Simulation summary

Q: What does r2SCAN+rVV10 give for the reaction MoOF3* + H2 → MoHOF2* + HF on amorphous SiO2 with 4.1 OH per nm², carrying the product of O-H* + MoOF4 → O-MoOF3* + HF (1.45 nm² cell) (remark: one patch of a glass that a learned potential made; the slab has a lower form)?
A: The length of the new Mo-H bond in the product is 1.70 Å.

Q: What does r2SCAN+rVV10 give for the reaction OH* + H2 → H* + H2O on amorphous MoO₃ with an OH density of 4.1 nm⁻², as a model of native Mo oxide (lateral cell area: 1.46 nm²) (remark: one patch of a glass that a learned potential made; other bonds change too)?
A: The length of the new Mo-H bond in the product is 1.71 Å.